{"formula": "thallium hexachlorostannate (Tl2SnCl6)", "sg": "Fm-3m", "case": "(1 1 1) facet, slab thickness = 17.8 Å", "xc": "RPBE", "ionization energy [eV]": 7.27}
{"formula": "In2GaP2As", "sg": "Imm2", "case": "(100) surface, 8.2 Å film", "xc": "PBE0@PBE", "ionization energy [eV]": 5.84}